First-principles data

Compound; System; Method; Remark; Result
Ge DB with three Ge back bonds near the nitrided-GeO2/Ge(001) interface; 0.9 Å into the Ge from interface 2, total charge 0, reaction: Ge• + H2 → Ge-H + H; HSE06; "one path at one site in one model; the released atom ends up bonded, not free; not checked against measurements"; "energy of the reaction-path starting point relative to the neutral dangling bond and H2 at infinite separation 0.07 eV; E_TS − E(DB⁰) − E(H2, gas) 1.71 eV; energy of the reaction-path end point relative to the neutral dangling bond and H2 at infinite separation 0.92 eV; reaction energy from isolated reactants to isolated products 1.65 eV"
stepped Si(001)-(2×1) with rebonded SB steps, H-terminated except at the reaction site; reaction Si3H8(g) → SiH(SiH3)2* + H* (dissociative adsorption) at the two atoms of the upper terrace's last dimer (bare Si and bare Si), 4.73 nm² slab cell; HSE06-D3(BJ)//r²SCAN+rVV10 with a ωB97M-V cluster correction; r2SCAN+rVV10 missed its lab check on barriers; "activation barrier relative to the adsorbed state 0.31 eV; transition-state energy relative to the separated reactants -0.29 eV; energy barrier of the reverse step 2.39 eV; E_a,overall (largest energy increase from any state to a later one) 0.31 eV"
the aqueous cleavage of the Si-C bond of SiF3-CH3 (a cluster model of a low-k organosilicate) by F⁻; 3 further explicit waters, etchant at 1 mol/L, an alternative to the lowest path found, associative path; DLPNO-CCSD(T)/CBS//B3LYP-D4 plus ωB97M-V/SMD solvation; "this method missed its lab check; rough, as a constrained structure stands in for a saddle"; free energy of activation ΔG_act (25 °C, max. rise from reactants or any prior minimum) 135.8 kJ mol⁻¹
gaseous TiMe4; name: tetramethyltitanium; ωB97X-D3(BJ); -; zero-point energy 3.723 eV
an isolated pair of neutral Ca and V atoms; lowest electronic state found, relative to the separate atoms; scalar-relativistic LDA; not checked against measurements; "interaction energy at a separation of 0.2 Å 8799.7 eV; interaction energy at a separation of 0.25 Å 5530.2 eV; interaction energy at a separation of 0.3 Å 3622.3 eV; interaction energy at a separation of 0.35 Å 2449.7 eV; interaction energy at a separation of 0.4 Å 1704.4 eV; interaction energy at a separation of 0.45 Å 1225.3 eV"
amorphous oxide with a metal composition of In:Ga:Zn = 1:3:6; "Ga atom (bonded to 4 O; 3.37 Å from the defect) at an O vacancy holding one H (charge +1; as H on metal; the missing O was bonded to 1 In, 1 Ga and 1 Zn; nearest metals Ga at 2.0 Å, Zn at 2.3 Å, In at 2.7 Å, Zn at 3.3 Å and Zn at 3.5 Å)"; HSE06 on r²SCAN geometries; "such values missed their lab check; a learned potential made the glass; includes a lasting rearrangement of the glass"; nuclear quadrupole coupling constant C_Q of ⁷¹Ga 10.6 MHz
bare Ru(0001) slab; adsorbed product of the step ZnEt2 → ZnEt* + Et*, θ = 0.99 nm⁻²; r²SCAN on r²SCAN+rVV10 geometries; the product may have lower forms; work function of the adsorbate-covered surface 4.60 eV
gaseous GeMe3(acac); name: (acetylacetonato)trimethylgermane; binary-encounter-Bethe (BEB) theory on Hartree-Fock orbitals with an ωB97M-V threshold; not checked against measurements; "Maxwellian EII rate coefficient at kT_e = 2 eV 5.5e-16 m³/s; Maxwellian EII rate coefficient at kT_e = 3 eV 4.3e-15 m³/s; Maxwellian EII rate coefficient at kT_e = 5 eV 2.9e-14 m³/s; Maxwellian EII rate coefficient at kT_e = 10 eV 1.6e-13 m³/s"